DFT results

ordered Hg<sub>0.5</sub>Zn<sub>0.5</sub>Se(11-20) surface (P3m1), t<sub>film</sub> = 4.2 Å / DFT (PBE) / γ<sub>surf</sub>: 0.1 J/m^2